Computed values

formula  symmetry  case  method  result
La2MnIr3Si4  C222  Al substituting for Si (site 3 of 3), 1 in 12  HISS  density of states N(E) averaged over approximately E_F ± 0.4 eV 0.436 states/eV per atom; spin polarization near the Fermi level 3.97 %; M_tot per cell 11.61 μ_B; highest spin magnetic moment among all atomic sites 4.052 μ_B
Al3Mg2Ni  P6_3/mmc, hexagonal  -  MS-B86bl  density of states N(E) averaged over approximately E_F ± 0.4 eV 0.318 states/eV per atom